crystal; symmetry; functional; shear modulus [GPa]; Young's modulus [GPa]
BaNiSi; P2_13; r2SCAN meta-GGA; 32; 84
Ga3Si6N11; P-62m; r2SCAN meta-GGA; 96; 235
Cu2Ti3O7; P-1; r2SCAN meta-GGA; 47; 126
Na4Mn11O24; P1; r2SCAN+U; 48; 118
BaSrC4; C2; r2SCAN meta-GGA; 12; 33
Ti24N31; C2/m; r2SCAN meta-GGA; 134; 313
Zr8Ge8Sb2AsTe5; Cmm2; DFT (PBEsol); 69; 169
Dy3InSe6; Pnnm; r2SCAN meta-GGA; 35; 90
KGaSe2; I4/mcm; r2SCAN+rVV10; 20; 49
PrFeGe2O7; P2_1/c; r2SCAN+U; 57; 152
LiAg2P3S9; C2/m; r2SCAN+rVV10; 10; 26
RuBe3; P63/mmc; r2SCAN meta-GGA; 48; 132